When Re6CoPd in P-6m2, hexagonal is calculated with r2SCAN meta-GGA, the absorption of a small sphere in water (400 to 700 nm) is 6.4 μm²/μm³ and the absorption of a small sphere in water (700 to 1350 nm) is 3.5 μm²/μm³.